Formula; Symmetry; System; Theory; Remark; Result
wurtzite AlN with 4.17% Ca and 4.17% Sn on the cation sublattice; -; zero stress, one Al₄₄Ca₂Sn₂N₄₈ special quasirandom structure (SQS); DFT-PBEsol; the same calculation in r2SCAN+rVV10 missed its lab check; "optical permittivity perpendicular to c 4.75; optical permittivity along c 4.97"
ZrAl; #63; exchange of a host Al atom with a neighboring Al vacancy, jump vector (1, -0.14, 0.5) in fractional coordinates, jump length 4.28 Å; DFT (r2SCAN); "not checked against measurements; not relaxed in its magnetic state; may depend on the cell's size; another atom leaves its site on the way"; energy barrier 4.89 eV
La-doped wurtzite GaN with La on 8.33% of cation sites; -; zero stress, one Ga₄₄La₄N₄₈ SQS supercell, best unconstrained minimum-energy path found for switching 48 f.u.; HSE06 on r2SCAN+rVV10 geometries; not checked against measurements; switching barrier 79.6 meV per formula unit
monoclinic ZrO₂; -; S_O, minimum-energy configuration at every charge state; hybrid DFT (HSE06); not checked against measurements; "relaxation volume (charge -1, Fermi level at the valence band top) 5.8 Å³; relaxation volume (charge -1, Fermi level at the conduction band bottom) 6.4 Å³"
amorphous SiO2 with 4.1 OH per nm²; -; "reaction O-H* + Hf(NEtMe)4 → O-Hf(NEtMe)3* + HNEtMe (Hf(NEtMe)4 = tetrakis(ethylmethylamido)hafnium) at a full inhibitor layer of (dimethylamino)trimethylsilane (bound by SiMe3(NMe2) + H* → SiC3H9* + C2H7N; 2.8 per nm²), less one molecule per cell,, 1.45 nm² cell"; rev-vdW-DF2//r2SCAN+rVV10; "not checked against measurements; one patch of a glass that a learned potential made; the slab has a lower form"; "reaction energy (from the separated reactants to the adsorbed products) -1.43 eV; reaction energy (from the separated reactants to the separated products) -0.83 eV"
reduced-density amorphous InGaZnO₄ (ρ = 5.24 g cm⁻³); -; "O atom (neighbours Ga at 1.82 Å (which has 4 O), Zn at 2.09 Å (5 O), In at 2.15 Å (4 O); 3.84 Å from the defect) at interstitial H (charge -1; as H on metal; nearest metals In at 1.9 Å, In at 2.1 Å, Ga at 3.1 Å, Zn at 3.3 Å and Zn at 3.5 Å)"; LAK ΔSCF on r2SCAN geometries; "not checked against measurements; a learned potential made the glass; usually not the lowest form at this charge; without the cell's charged background, about 0.2 eV higher per unit of positive charge"; core-level O 1s binding-energy shift (relative to its element's mean in the defect-free film) -0.44 eV
isolated slab with 4 metal-atom layers built from bulk P42/nmc HfO₂ in the (101) orientation; -; indices based on a 3.6 × 3.6 × 5.2 Å unit cell, bare surfaces; r2SCAN+rVV10; "not checked against measurements; the k-mesh can miss a band edge"; "ionisation energy (mean of both faces) 7.17 eV; electron affinity (mean of both faces) 2.38 eV; calculated band gap (counting any surface states) 4.79 eV"
Pca2₁ ZrO₂ with 3.12% Mg on cation sites, compensated by vacancies on 1.56% of O sites; -; -1% biaxially strained (111) film, disorder represented by a single Zr₃₁MgO₆₃ SQS, concerted polarization flip via Pbcm as the oxygens pass between cations from one side of their plane to the other; r2SCAN+rVV10; not checked against measurements; "switching barrier 120.3 meV per formula unit; energy of the reversed state relative to the start, with the dopants left in place 0.1 meV per formula unit; spontaneous polarization (half the charge switched along c) 64.6 μC/cm²; spontaneous polarization (normal to the film) 38.1 μC/cm²"